We ran ωB97X-D3(BJ) on gaseous Pt(PF3)⁺ (doublet, cation of: (trifluorophosphine)platinum) and found that its Pt-P distance is 2.147 Å.